AM05 run on AlGaY2N4 [I-4] finished: cell volume per atom = 12.9 Å3/atom